Calculated properties

At the HSE06 level, In3GaAl4SbAs7 in Pm, no. 6 shows a formation energy referenced to the Pm phases of In3GaAl4Sb8 and In3GaAl4As8 of 24.41 meV/atom.